First-principles data

first intermediate on the O–O-bond-retaining H₂O₂ route for aqueous cleavage of the Sc–O bond of Sc(OH)F(H₂O)–OSc(OH)₂(H₂O) (cluster model of Sc₂O₃), 3 further explicit waters, etchant at 1 mol/L, a path on which the metal first binds the new group; at this point: with the bond whole and a new group other than water on the metal
functional: ωB97M-V/SMD//B3LYP-D4
Sc(central)–O(leaving) Wiberg index: 0.51
IAO charge on the central Sc atom: 1.40 e
IAO charge on the leaving O: -0.82 e